Compound  System  Theory  Remark  Log10 of the uptake rate on bare Si over that on dried SiO2 (400 °C)
bare Si(100), with buckled dimers (p(2×2)) versus dried amorphous SiO2, with strained, exposed Si and 1.4 free OH per nm²  initial uptake of BCl3 with no inhibitor, precursor at 10 Pa  transition-state theory on HSE06-D3(BJ)//r²SCAN+rVV10 (no better than guessing on published processes)  r2SCAN+rVV10 missed its lab check on sticking probabilities; first steps on ideal surfaces, not a film's selectivity; one patch of a glass that a learned potential made; the slab has a lower form; this approach missed its lab check on selectivity; uptake on bare Si may be too high  2.5